We ran an optimally tuned hybrid with spin-orbit coupling on CuSc5S8 (space group F-43m) and found that its computed band gap is 2.36 eV.